Calculated properties

tungsten nitride (WN) (space group P63mc, #186), (11-20) face, 5.8 Å film by PET-MAD-S 1.6 (machine-learned potential) -> surface energy γ 1.40 J/m^2
ruthenium nickel silicide (RuNiSi) (space group P-62m, #189) by PET-OMat-S (machine-learned potential) -> B_0 210 GPa
Bi1 S3 Sb1 (space group P-1, #2), neutral S-on-Sb antisite, 30-atom cell, from the pure elements by r²SCAN (remark: doubtful: it includes the strain energy of another functional's geometry) -> E_f 1.46 eV
hafnium tin sulfide (HfSn2S6) (space group R-3, #148), 2D sheet, 2 layers by PBE+D3(BJ) -> cleaving energy 0.34 J/m^2